compound  space group  functional  result
Cs₂PBr₅  I4mm, No. 107  r²SCAN+rVV10  gap slope with pressure -143 meV/GPa; theoretical gap slope with log volume 1.83 eV; theoretical least direct gap slope with log volume 0.90 eV; hydrostatic bulk modulus 12.8 GPa
VRuIrAl  F4̄3m, No. 216  r²SCAN  interband ε2 (0.5 eV) 16; interband ε2 (0.75 eV) 16; interband ε2 (1 eV) 12; interband ε2 (1.25 eV) 13; interband ε2 (1.5 eV) 23; interband ε2 (2 eV) 33
Tm₂Co₂Al  Immm, No. 71  r²SCAN  volume 17.8 Å³/atom
SrLaPd₂In₄  Amm2, No. 38  r²SCAN  reflectance (450 nm) 57 %; reflectance (550 nm) 56 %; reflectance (633 nm) 52 %; reflectance (650 nm) 52 %
HfTaCr  Imma, No. 74  r²SCAN  elastic constant (C11) 212 GPa; elastic constant (C12) 88.9 GPa; elastic constant (C13) 90.7 GPa; elastic constant (C22) 223 GPa; elastic constant (C23) 109 GPa; elastic constant (C33) 154 GPa
La3AsTe2  P-3m1  r²SCAN+rVV10  nearest neighbours (La–As) 3.06 Å; nearest neighbours (La–Te) 3.22 Å
Pt₂InBi  P6̄m2, No. 187  r²SCAN  nearest neighbours (Pt–Pt) 2.70 Å; nearest neighbours (Pt–In) 2.80 Å; nearest neighbours (Pt–Bi) 2.83 Å
SrCuSbOSe₂  P2₁/m, No. 11  r²SCAN  bulk modulus 52 GPa
Fe₆OF₁₁  Amm2, No. 38  r²SCAN+U  electron effective mass 46.00 m_e
Ca₂RhIn₆  P3̄m1, No. 164  r²SCAN  plasma frequency 4.36 eV; rms Fermi velocity 5.90 ×10⁵ m/s; resistivity times mean free path 16.5 ×10⁻¹⁶ Ω m²; lowest plasma frequency 4.16 eV; highest plasma frequency 4.74 eV; resistivity times mean free path along best axis 14.2 ×10⁻¹⁶ Ω m²
Hf₃Rh₄  R3̄, No. 148  r²SCAN  electrons per atom (filled shells, Hf 5d) 2.8; band centre from the Fermi level (filled shells, Hf 5d) -3.20 eV; electrons per atom (filled shells, Rh 4d) 8.3; band centre from the Fermi level (filled shells, Rh 4d) -3.09 eV
Ba3TaAs4  Pnma  r²SCAN+rVV10  formation energy -1.14 eV/atom